Calculated properties

| Formula | Space group | Case | Functional | Remark | Result |
|---|---|---|---|---|---|
| cubic strontium manganese titanium oxide Sr<sub>4</sub>MnTi<sub>3</sub>O<sub>12</sub> | Im-3m | (110) face | r2SCAN+U | - | surface energy 1.40 J/m2 |
| L12 SnPt<sub>3</sub> | - | (111) face | the study of a molecule's splitting in DFT (r2SCAN, on a path from the gas that only a learned potential relaxed) | on (111) | barrier to splitting gaseous H2S in r2SCAN 0.00 eV |
| cubic terbium cadmium sulfide Tb<sub>2</sub>CdS<sub>4</sub> | Fd-3m | (310) face | r²SCAN | - | surface energy 0.74 J/m2 |
| Sc4ZrC3SbHF | P63mc | (0001) surface | r²SCAN | - | surface energy 0.24 J/m2 |
| tetragonal molybdenum technetium silicide Mo<sub>2</sub>TcSi | P4<sub>2</sub>/mmc | - | r2SCAN+rVV10 | - | magnetic moment 0.00 μB/atom |
| trigonal potassium sodium rhodium fluoride KNa<sub>11</sub>Rh<sub>6</sub>F<sub>36</sub> | P321 | - | HSE | - | volume 13.7 Å³/atom |
| Si24O47 | P2 | - | HSE | - | calculated least direct gap 6.55 eV |
| rhombohedral calcium lead zirconium oxide Ca<sub>2</sub>PbZrO<sub>6</sub> | R3 | - | r²SCAN | - | shear modulus 54 GPa; Young's modulus 141 GPa |
| triclinic Sn<sub>9</sub>Sb<sub>6</sub>OSe<sub>2</sub> | P1 | - | r²SCAN | - | volume 30.4 Å³/atom |
| trigonal titanium aluminum carbide Ti<sub>2</sub>Al<sub>2</sub>C | P-3m1 | - | r2SCAN+rVV10 | - | density 3.80 g/cm³; energy above competing phases 109 meV/atom; cohesive energy 5.61 eV/atom; states at Fermi level 0.40 per eV per atom |
| tetragonal RuNb | - | - | r²SCAN | - | calculated band gap 0.00 eV |
| cubic SbB<sub>3</sub>O<sub>6</sub> | Pa-3 | - | r²SCAN | - | shear modulus 4 GPa; Young's modulus 11 GPa |
| triclinic Pb<sub>3</sub>P<sub>4</sub>O<sub>13</sub> | P1 | - | r²SCAN | - | calculated band gap 4.60 eV |
| NiSeO3 | Pnma | - | r2SCAN+U+rVV10 | - | magnetic moment 0.00 μB/atom |
| monoclinic MoLa<sub>15</sub>O<sub>16</sub>Se<sub>3</sub>S<sub>8</sub>Cl | Pm | - | r²SCAN | - | shear modulus 32 GPa; Young's modulus 85 GPa |
| monoclinic manganese oxide Mn<sub>5</sub>O<sub>8</sub> | C2/m | (31-1) face, on: cation | r2SCAN+U | - | adsorption energy of CO on a metal or metalloid ion -0.54 eV; adsorption energy of H2O on a metal or metalloid ion -0.95 eV; adsorption energy of CO on a metal or metalloid ion less that of H2O 0.41 eV |
| Ca3AuN | Pm-3m | - | GGA-PBEsol | - | formation energy -0.78 eV/atom |
| cubic Mo<sub>3</sub>CuCaNa<sub>3</sub>O<sub>12</sub> | Ia-3 | - | r²SCAN | - | formation energy -2.20 eV/atom |
| rhombohedral silver tin bromide AgSnBr<sub>3</sub> | R3c | - | HSE06 with spin-orbit coupling where it matters, averaged at 300 K, over all directions | - | mean hole mass in HSE06 1.18 mₑ |
| tetragonal magnesium cadmium tin telluride Mg<sub>26</sub>Cd<sub>9</sub>SnTe<sub>36</sub> | P-4m2 | - | HSEsol | - | volume 33.5 Å³/atom |
| rhombohedral nickel aluminum silicide Ni<sub>9</sub>Al<sub>6</sub>Si<sub>10</sub> | R3m | neutral point defect V<sub>Ni</sub> | r²SCAN | - | change of the net moment by a vacancy 0.00 μB |
| orthorhombic ordered Na<sub>0.5</sub>Li<sub>0.5</sub>SnN | Pmc2<sub>1</sub> | (001) face | r2SCAN+rVV10 | may be polar | surface energy 0.70 J/m2 |
| Li2HgSiSe4 | P21 | - | HSE | - | calculated least direct gap 2.78 eV; calculated band gap with spin-orbit coupling 2.68 eV |
| orthorhombic Br2 C12 Pr1 | #67 | - | r2SCAN+rVV10 | 4f moments left out | magnetic moment 0.00 μB/atom |
| monoclinic ordered Cs<sub>1.75</sub>Li<sub>0.25</sub>PtBr<sub>2</sub>Cl<sub>4</sub> | P2 | - | HSEsol | - | calculated band gap 2.54 eV |
| orthorhombic cesium sodium arsenide CsNa<sub>2</sub>As | Pmmn | - | r2SCAN+rVV10 | - | bulk modulus 15 GPa |
| GdAg16Al7B8O32 | I-4 | - | r²SCAN | - | volume 11.1 Å³/atom |
| triclinic yttrium copper scandium oxide Y<sub>2</sub>CuScO<sub>6</sub> | P-1 | - | r²SCAN | - | density 5.20 g/cm³; energy above competing phases 40 meV/atom; cohesive energy 6.37 eV/atom |
| triclinic Bi<sub>7</sub>As<sub>9</sub>O<sub>24</sub> | P1 | (010) face | r²SCAN | - | surface energy 0.11 J/m2 |
| TbThPd | P42/mcm | - | r²SCAN | - | volume 25.8 Å³/atom |
| tetragonal Pd<sub>2</sub>LaSrAs<sub>2</sub>O<sub>2</sub> | P4mm | (001) face, slab: large | RPBE | - | adsorption energy of CO by RPBE -0.37 eV |
| monoclinic WCuGdKO<sub>6</sub> | P2<sub>1</sub> | - | r²SCAN | - | bulk modulus 75 GPa |